First-principles data

- Sc7Ti2TaN10 in P2/m: r2SCAN, from the optical spectrum free-carrier plasma energy 4.71 eV
- LiHg2Cd4Ga in I4/mcm: r2SCAN, from the optical spectrum free-carrier plasma energy 5.32 eV
- In2Pb2Bi2Te in R-3m: r2SCAN, from the optical spectrum free-carrier plasma energy 4.07 eV
- TaCoZn2 in Fm-3m: r2SCAN, from the optical spectrum free-carrier plasma energy 3.10 eV
- NaCaCu2O4 in I4/mmm: r2SCAN, from the optical spectrum free-carrier plasma energy 4.03 eV
- CsW2O6 in Fd-3m: r2SCAN, from the optical spectrum free-carrier plasma energy 1.02 eV
- Mg4Pd3CuGeSb3 in R3m: r2SCAN+rVV10, from the optical spectrum free-carrier plasma energy 4.83 eV
- K2GeH2 in P-1: r2SCAN, from the optical spectrum free-carrier plasma energy 2.23 eV
- Cs2Cu5NiSe6 in P-4m2, wavelength: 555, thickness: 200: r2SCAN, from the optical spectrum free-carrier plasma energy 1.65 eV
- Mg2TiWN4 in I-4m2: r2SCAN, from the optical spectrum free-carrier plasma energy 4.82 eV
- Na4Li8Sn3Sb in I4/mmm: r2SCAN, from the optical spectrum free-carrier plasma energy 3.20 eV
- K2Cu3Se3 in P4/nmm: r2SCAN+rVV10, from the optical spectrum free-carrier plasma energy 2.15 eV
- CaAg2 in Imma: r2SCAN, from the optical spectrum free-carrier plasma energy 5.27 eV
- Mg13Ti5O12N6 in C2/m: r2SCAN, from the optical spectrum free-carrier plasma energy 2.56 eV
- Sr2YO3 in Immm: r2SCAN+rVV10, from the optical spectrum free-carrier plasma energy 4.38 eV
- Y14N9S5 in R-3m: r2SCAN, from the optical spectrum free-carrier plasma energy 3.64 eV